Computed values

Formula  Symmetry  Case  measured  Functional  Remark  Result
orthorhombic MoNbSe4  Pmmn  freestanding sheet, layer number N = 1  -  DFT-r2SCAN  -  work function 5.63 eV
monoclinic Al5Ga  C2/m  (100) surface, 12.1 Å thick  -  BLYP  -  work function 3.77 eV
orthorhombic ZrHfN  Cmmm  -  -  AM05  -  near-Fermi-level density of states (DOS, window half-width ≈ 0.2 eV) 0.463 states/eV per atom
rhombohedral InBNSb  R3m  (11-20) surface, 3.6 Å thick  -  DFT-PBEsol  -  avg. NN distance r_NN 1.782 Å; z_max − z_min of the slab's atomic positions 2.623 Å; shortest interatomic distance 1.381 Å
hexagonal trilithium bismuthide  P63/mmc  -  Li3Bi (Fm-3m): formation enthalpy = -55.5 kcal/mol (298 K)  RPBE  doubtful: it includes the strain energy of another functional's geometry  ΔE_f -0.50 eV per atom
yttrium mononitride  -  (001)-oriented film, roughly 7 Å in thickness, outermost Y sites occupied by Gd  -  HSE03  -  electron affinity χ 2.57 eV
tetragonal HfCo2Si2  I4/mmm  Ni substitutional on Co (NiCo), 1 of 10 replaced  -  DFT-PBEsol  -  a-axis length 3.687 Å; cell length c 9.550 Å; average of the 4 shortest interatomic distances from the doping site 2.236 Å; relative change in mean atomic volume 0.179 %
beta-tin elemental silicon  I41/amd  (001) surface, 4.6 Å thick  -  DFT (LDA)  doubtful  near-Fermi-level density of states (DOS, window half-width ≈ 0.2 eV) 0.430 states/eV per atom
RuB2-type osmium diboride  -  neutral B monovacancy (VB), 24-atom simulation cell  -  WC  -  near-Fermi-level density of states (DOS, window half-width ≈ 0.4 eV) 0.189 states/eV per atom
zirconium  -  (10-10)-oriented film, roughly 11 Å in thickness, outermost Zr sites occupied by Ti  -  DFT-PBEsol  -  net magnetization 0.30 μ_B/atom
orthorhombic Nb2LiO5  Pmmn  -  -  DFT-PBEsol  -  ΔE_f -2.54 eV per atom
triclinic ZrHfSiO6  P1  -  -  DFT-PBE  doubtful: it includes the strain energy of another functional's geometry  energy relative to the composition-weighted average of HfZr2O6 and HfSi2O6 in their C2 forms -4.283 meV per atom